Calculated properties

crystal; symmetry; system; theory; remark; highest zone-center phonon frequency [cm-1]; measured
LiRbTeI6; P312; -; PET-MAD-S 1.6 (machine-learned potential); without LO-TO splitting; 218; -
Ga3Au2Ca; P6/mmm; -; HSE06; without LO-TO splitting; 230; -
CuCNTe; R3m; -; r²SCAN; without LO-TO splitting; 2210; -
CaCu2Sn; R-3m; -; r²SCAN; without LO-TO splitting; 207; -
ZnGa2GeN4; I-42m; +1.5% biaxial strain in the (001) plane; PBEsol; without LO-TO splitting; 699; -
Al4GeSiO10; Amm2; -; r²SCAN; without LO-TO splitting; 961; -
Ir2Zr2La; I4/mmm; external pressure of 3 GPa; HSE06; without LO-TO splitting; 236; -
3R delafossite CuYO2; -; biaxially strained by +2.4% in the (0001) plane; PBEsol; without LO-TO splitting; 667; -
Pd2LaSr; P4/mmm; -; WC; without LO-TO splitting; 153; -
AlB2N3; P-4m2; biaxially strained by +1% in the (001) plane; PBEsol; without LO-TO splitting; 1135; -
TlI; Fm-3m; -; HSE06; without LO-TO splitting; 43; TlI (CsCl type, Pm-3m): zone-centre TO phonon = 53 cm⁻¹ (infrared absorption)
ZrZn2O4; Imma; -; SevenNet-0 (machine-learned potential); without LO-TO splitting; 632; -